According to GGA-PBEsol, a neutral titanium vacancy defect (Vac_Ti) (site 2 of 3) in Ti6InAlC2 (P4/mmm) (30-atom host supercell) has an average outward movement of the atoms coordinating the defect site of -0.034 Å and a maximum displacement of a host atom from its unrelaxed position of 0.089 Å.
According to GGA-PBE, the (001) surface of MoSi (P213) (9.8 Å film) has a specific surface energy of 2.19 J m-2.
At the GGA-PBE level, Nb substituting for W in WReO6 (P4/mmm) (1 in 4) (remark: doubtful: it includes the strain energy of another functional's geometry) shows a substitutional energy of -0.82 eV.
At the GGA-PBE level, a neutral zirconium vacancy defect (Vac_Zr) (site 1 of 2) in Zr4MoC5 (R-3m) (30-atom host supercell) shows a density of states within about 0.4 eV of the Fermi energy of 0.287 states/eV per atom.